First-principles data

SevenNet-l3i5 (machine-learned potential) gives neutral Li_Cd in cubic Rb2LiCdF6 (Fm-3m, no. 225) (40-atom cell, chemical potentials of the pure elements) an E_form of 1.3 eV.
HSE06 hybrid DFT gives neutral Vac_La (next to 6 Te) in cubic La4PoTe3 (Pm-3m, no. 221) (32-atom cell, chemical potentials of the pure elements) (remark: doubtful: it includes the strain energy of another functional's geometry) an E_form of 1.6 eV.
r²SCAN+D3(BJ) gives a neutral La vacancy in LaAg2O4 (I41/a) (28-atom cell, from the pure elements) an E_form of 11.3 eV.
HSE06 hybrid DFT gives neutral Vac_Sb (site 1 of 2) in monoclinic ordered InAs0.2Sb0.8 (C2/m, no. 12) (30-atom cell, chemical potentials of the pure elements) (remark: doubtful: it includes the strain energy of another functional's geometry) an E_form of 0.1 eV.
DFT-LDA predicts that a neutral P-on-Ga antisite (site 2 of 7) in Ga7P6As (R3m) (42-atom cell, from the pure elements) (remark: doubtful: it includes the strain energy of another functional's geometry) has an E_form of 2.7 eV.
AM05 gives neutral In_i in monoclinic ordered In0.5Al0.5As0.375Sb0.625 (Cm, no. 8) (32-atom cell, chemical potentials of the pure elements) (remark: doubtful: it includes the strain energy of another functional's geometry) an E_form of 2.3 eV.
GGA-PBEsol gives neutral Ca_i in tetragonal ordered Sr0.25Ca0.75Pd (P4/mmm, no. 123) (32-atom cell, chemical potentials of the pure elements) an E_form of 2.0 eV.
GGA-PBEsol gives neutral O_i in tetragonal PtPd4Ni4 (I4/mmm, no. 139) (27-atom cell, chemical potentials of the pure elements) an E_form of 0.7 eV.